Simulation summary

| Formula | Space group | System | Method | Remark | Result |
|---|---|---|---|---|---|
| Au2 Pt1 Zn1 | No. 99 | - | LDA | - | density of states within about 0.4 eV of the Fermi energy 0.305 states/eV per atom; Hill shear modulus 43.72 GPa; polycrystalline Young's modulus (Hill) 122.4 GPa; C11 278.8 GPa; C12 141.2 GPa; C13 192.1 GPa |
| NbW2Mo3Co7 | R3m | neutral Co-on-Nb antisite, 52-atom cell | r2SCAN | - | density of states within about 0.4 eV of the Fermi energy 1.051 states/eV per atom; spin polarization around the Fermi energy -23.61 %; net μ_spin per cell 45.89 μB; largest local spin magnetic moment μ_spin 1.881 μB |
| Zr3IrN | Cmcm | - | r2SCAN | - | density of states within about 0.4 eV of the Fermi energy 0.542 states/eV per atom |
| Ir1 Sc1 Ti1 | No. 157 | neutral vacant Ir site (Va_Ir) (9-fold site), 27 atoms per supercell | PBEsol | - | density of states within about 0.4 eV of the Fermi energy 1.125 states/eV per atom |
| Cu3InO6 | C2/m | Hg substituting for Cu (4-fold site), 1 in 9 | MS-B86bl | - | density of states within about 0.4 eV of the Fermi energy 0.252 states/eV per atom; spin polarization around the Fermi energy -30.90 %; net μ_spin per cell 10.87 μB; largest local spin magnetic moment μ_spin 0.885 μB |
| B8 aluminum phosphide | - | Pt-for-Al substitution (Pt_Al), on 1 of 18 sublattice sites | r2SCAN | - | density of states within about 0.4 eV of the Fermi energy 0.113 states/eV per atom |
| Co2 Ni3 Pd3 | No. 8 | - | r2SCAN | - | density of states within about 0.4 eV of the Fermi energy 1.000 states/eV per atom; spin polarization around the Fermi energy -71.95 %; largest local spin magnetic moment μ_spin 2.114 μB |
| B1 Pt2 Rh1 | No. 59 | neutral Pt antisite on the Rh site (Pt_Rh), 32 atoms per supercell | HSE06 | - | density of states within about 0.4 eV of the Fermi energy 0.461 states/eV per atom |
| HfTiGe4 | C2/m | Zr substituting for Ti, 1 in 6 | rev-vdW-DF2 | - | density of states within about 0.4 eV of the Fermi energy 0.585 states/eV per atom |
| Ca2AgIn8 | P4/mmm | neutral In interstitial, 44-atom cell | rev-vdW-DF2 | - | density of states within about 0.4 eV of the Fermi energy 0.418 states/eV per atom |
| Al3 V2 | No. 12 | neutral vacant vanadium site (Va_V), 30 atoms per supercell | HSE06 | - | density of states within about 0.4 eV of the Fermi energy 0.333 states/eV per atom |
| MgInAl | P4/nmm | neutral In vacancy, 54-atom cell | PBEsol | doubtful | density of states within about 0.4 eV of the Fermi energy 0.474 states/eV per atom |
| Ru1 Si1 Ti1 | No. 62 | Ge-for-Si substitution (Ge_Si), on 1 of 8 sublattice sites | mBEEF | - | density of states within about 0.4 eV of the Fermi energy 0.440 states/eV per atom |
| Al1 Sr2 Zn7 | No. 21 | Na-for-Sr substitution (Na_Sr), on 1 of 6 sublattice sites | HSE03 | - | density of states within about 0.4 eV of the Fermi energy 0.420 states/eV per atom |
| C1 N3 Nb4 Ta4 | No. 156 | neutral N interstitial (N_i), 48 atoms per supercell | HISS | - | density of states within about 0.4 eV of the Fermi energy 0.340 states/eV per atom |
| Sn3Ge7Si2 | P3m1 | Sb substituting for Sn (next to 1 Ge and 3 Sn), 1 in 9 | HSE06 | - | density of states within about 0.4 eV of the Fermi energy 0.182 states/eV per atom |